[r2SCAN+rVV10 on rescaled rev-vdW-DF2 geometries] substitutional H impurity at a lattice site 1.5 Å beneath the (100) surface of W, H against the vacancy wall, formation of the vacancy counted (remark: the same calculation in rev-vdW-DF2 missed its lab check on pure metals; metastable, as a structure with a displaced host atom lies over 1 eV lower): substitution energy of H for W, H from gaseous ½ H2, W returned to solid W = 2.28 eV, energy change on moving the impurity to this site from an equivalent site 4.6 Å below the surface = -1.35 eV
[r2SCAN+rVV10//rev-vdW-DF2] the reaction ScCl3* → ScCl2* + Cl* on Sc/Si-terminated ScSi(010) (axes c < a < b) (remark: the same calculation in rev-vdW-DF2 missed its lab check): energy barrier for the surface reaction from the adsorbed initial state = 0.75 eV, saddle-point energy with respect to the gaseous reactant = -3.47 eV
[rev-vdW-DF2] reaction Rh(C2H4)2(Cp)* → Rh(C2H4)2* + (Cp)* on Rh(111) precovered with 3.8 NH per nm², slab area 1.57 × 10⁻¹⁴ cm² per cell (remark: this method missed its lab check on clean surfaces' barriers; the clean surface's value is doubtful; only an estimate, as no saddle converged): transition-state destabilisation relative to the clean surface, both energies referenced to the gas (positive = less stable) = 0.93 eV
[r²SCAN] amorphous In-Ga oxide (In:Ga = 1:2), O atom (bonded to 3 Ga at 1.92 to 2.09 Å), defect-free, quenched sample 5 (remark: such values missed their lab check; a learned potential made the glass): ¹⁷O quadrupole coupling constant (C_Q) = -3.37 MHz, asymmetry parameter of the nuclear quadrupole interaction = 0.59
[r²SCAN] luzonite Ga0.75Al0.25As in No. 215, Al-site Ni, chemically ordered alloy: number of singly occupied orbitals in the 0 charge state = 3, number of singly occupied orbitals in the -1 charge state = 2, number of singly occupied orbitals in the -2 charge state = 1, local magnetic moment on the Ni atom in charge state 0, within its PAW sphere = 1.29 μ_B, local magnetic moment on the Ni atom in charge state -1, within its PAW sphere = 1.19 μ_B, local magnetic moment on the Ni atom in charge state -2, within its PAW sphere = 0.73 μ_B
[HSE06] Ge, complex formed by S on a lattice site and a single vacancy, at the measured lattice, charge +1, spin 1/2, about Cs symmetry, nucleus: Ge with 4 Ge at 2.45 to 2.46 Å, 4.16 Å from the atom with the most spin (remark: probably depends on the cell's size; sensitive to the k-mesh): Voronoi atomic spin population ρ = 0.034 electrons, s-orbital spin population in the atom's PAW sphere = 0.002 electrons, Np↑ − Np↓ in the atom's PAW sphere = 0.020 electrons, Nd↑ − Nd↓ in the atom's PAW sphere = 0.001 electrons
[B3LYP-D4/C-PCM] third intermediate in the aqueous cleavage of the Si-O bond of SiF3-OAl(OH)2(H2O) (a cluster model of a silicate of Al) by water (helped by H3PO4), 3 further explicit waters, etchant at 1 mol/L, associative path; at this point: adduct: length of the Si–O bond to the leaving group = 1.827 Å
[ωB97X-D3(BJ)] gas-phase abstraction by NH2 from Cu(iPr-amd), giving Cu(CH3CH(CH2)NC(CH3)NCH(CH3)CH3) and NH3, iPr-amd: N,N'-diisopropylacetamidinate: r(C–H) of the reacting bond in the first reactant = 1.10 Å, Mayer bond order of the first reactant's reacting carbon–hydrogen bond = 0.97, atomic charge of Cu in the first reactant from Hirshfeld population analysis = 0.36 e, Hirshfeld atomic charge of the carbon at the reaction centre in the first reactant = -0.13 e
[B2GP-PLYP-D3(BJ)//ωB97X-D3(BJ)] the gas-phase ion-pair formation e⁻ + ZrCl2(NMe2)2 → ZrCl2(NMe2)⁻ + NMe2⁺ (rearranged) + e⁻ (remark: not checked against measurements): Eth (thermochemical, 0 K) = 8.86 eV
[LAK on r2SCAN geometries] amorphous 1:2:1 indium-gallium-zinc oxide, O atom (bonded to 3 Ga; 3.61 Å from the defect) at an O vacancy holding one H (charge +1; as H on metal; the missing O was bonded to 1 In and 2 Zn; nearest metals Zn at 1.9 Å, In at 1.9 Å, Zn at 1.9 Å, Ga at 3.5 Å and Ga at 3.7 Å) (remark: such values missed their lab check; a learned potential made the glass; includes a lasting rearrangement of the glass): ¹⁷O quadrupole coupling constant (C_Q) = 3.80 MHz
[RPBE//r2SCAN+rVV10] MgF2(110), reaction Mg* + F* + CH3SH(g) → Mg(SCH3)* + HF(g) at a top Mg atom (originally bonded to 5 F), periodic surface cell, 1.58 nm² in area (remark: not checked against measurements): reaction energy of ligand uptake = 1.56 eV
[HSE06 on r2SCAN geometries] amorphous Ga2O3, O atom (bonded to 3 Ga at 1.81 to 1.95 Å), quenched structure 7, no defects (remark: such values missed their lab check; a learned potential made the glass): ¹⁷O quadrupole coupling constant (C_Q) = 6.12 MHz
[r2SCAN+rVV10 on rev-vdW-DF2 geometries] bare wurtzite ZnO(10-10), ordered monolayer of the phosphonic acid C6H7O3P (R-PO(OH)2 → RPO3H* + H*, R = phenyl, H* on a surface anion), 2.98 molecules per nm², 1 per cell (remark: this kind of calculation missed its lab check; such changes were mostly too negative): surface-dipole contribution to the work function change on coating (vacuum-level step, no band bending) = -0.64 eV
[HSE06+rVV10 on r2SCAN+rVV10 geometries] one Cs atom on free-standing monolayer 1H-WSe2 with a vacancy of one W and all its six Se neighbours (remark: not checked against measurements; the empty opening is metastable; leaving the opening costs more): activation energy for penetration of the sheet from the site where it lands = 1.12 eV
[PBEsol] hydroxyl-terminated α-Al2O3(0001) (15.3 μ-OH/nm²), band of the symmetric Hf-O stretch of O bonded to two Al and Hf (mixed with the skeletal bend at Al bonded to six O; symmetric Al-O stretch of O bonded to two Al and Hf; one mode per cell) at the reacting site after the step O-H* + (O)2HfCl2* → (O)3HfCl* + HCl (earlier: HfCl4 binds at O-H and loses Cl as HCl, then the grafted group loses Cl as HCl to another O-H), computational cell 1.4 nm² in area (remark: not checked against measurements; the product may have lower forms): infrared band strength per cell for out-of-plane polarisation = 160 km/mol
[a mean-field microkinetic model on optB88-vdW//rev-vdW-DF2 (worse than guessing on published processes)] thermal ALD of Al3Ti on Al-terminated Al3Ti(110) from Ti(N(CH3)2)2Cl2, then AlH(CH3)2, doses: 10 Pa for 2 s then 100 Pa for 10 s, with 5 s purges (remark: this model missed its lab check; growth from the precursor alone may be false; the model has no sink for the precursor's carbon, so any that stays limits growth; saturation is unsure, as dense layers rebuild the surface; the cycles deposit an excess of the co-reactant's metal, with solid AlN favoured; the co-reactant alone keeps depositing its own metal): net Ti growth per cycle at 300 °C = 0.0073 atoms/nm²
[harmonic transition-state theory on rev-vdW-DF2] dissociation of adsorbed CH3C(CH3)NC(CH3)NCH(CH2)CH2 into CH3C(CH2)NC(CH3)NCH(CH2)CH2* and H* on Al-terminated NiAl(100) (remark: this method missed its lab check on barriers): log10 k_fwd (s⁻¹) at 200 °C = 1.9, log10 k_fwd (s⁻¹) at 300 °C = 4.0, log10 k_fwd (s⁻¹) at 400 °C = 5.4, log10 of the reverse rate constant in s⁻¹ at 300 °C, per site at unit coverages = 0.1
[HSE06 ΔSCF on r2SCAN+rVV10 geometries] clean anatase-TiO2(101) slab, C atom (bonded to H, N and C; one of 2 alike) of intact adsorbed pyridine, surface coverage 0.86 nm⁻²: EB(C 1s) (adsorbate-free surface E_vac = 0, calibrated to one experimental line) = 291.48 eV
[r2SCAN+rVV10] vanadium on Mo's site in free-standing monolayer MoSi2N4: most stable charge state for EF at midgap = -1 e
[r2SCAN+rVV10] bilayer of GaSe-type GaInS2 (S-Ga-In-S from the bottom) on PtSe2 midway between AbC AccA and AbC BaaB stacking, bottom-up stacking notation, uppercase anions, strained into a commensurate 1×1 cell (remark: not checked against measurements): energy relative to AbC AccA stacking = 16.90 meV per unit cell, vertical distance between the nearest atomic planes of adjacent layers = 3.239 Å, electrostatic potential difference (vacuum above minus vacuum below) = -319.7 mV
[r2SCAN+rVV10] ZnO in the flat-layer P6_3/mmc-type hexagonal structure (planarity imposed), with Li on 8.33% and B on 8.33% of cation sites, cell and ions relaxed to zero stress, single Zn40Li4B4O48 SQS cell: O effective coordination number = 3.5, average bond length of O = 1.858 Å
[DLPNO-CCSD(T)/CBS//B3LYP-D4 plus ωB97M-V/SMD solvation] aqueous cleavage of the Si-O bond of SiH(CH3)2-OSiH3 (a cluster model of a silylated oxide or low-k film) by acid hydrolysis with H3O⁺, with 3 extra explicit water molecules and 1 M etchant, via an associative route (remark: this method missed its lab check; probably too high, as the hydronium must stay beside the bond): Δ‡G at 25 °C (greatest increase from the reactants or any preceding local minimum) = 90.3 kJ mol⁻¹, log10(k_Eyring/s⁻¹) per bond at 25 °C with 1 mol/L etchant = -3.0
[PBEsol] RuSi in Pm3̄m, no. 221, F randomly substituted for Ru, 6.1 defects per 100 lattice sites, i.e. 12% of the Ru sublattice (remark: many defects may have changed form on relaxing): d_min(F–F) = 2.23 Å, minimum interatomic distance r_min for F-Ru pairs = 2.22 Å, minimum interatomic distance r_min for F-Si pairs = 1.69 Å, d_min(Ru–Ru) = 2.76 Å, minimum interatomic distance r_min for Ru-Si pairs = 2.28 Å, d_min(Si–Si) = 2.51 Å
[PBEsol] amorphous InGaZnO4 with 6.9 OH per nm², band of the rock of CH3 bonded to C (mixed with the C-C stretch of CH3 bonded to C; the highest in wavenumber of 3 such; one mode per cell) at the reacting site before the step O-SiH2(NHtBu)* + H2O → O-SiH2(OH)* + tBuNH2 (earlier: SiH2(NHtBu)2 binds at O-H and loses NHtBu as tBuNH2), 1.2 nm² cell (remark: not checked against measurements; one small patch, and a learned potential made the glass; rough, from few k-points): sum of the two in-plane components of the infrared intensity per cell = 26 km/mol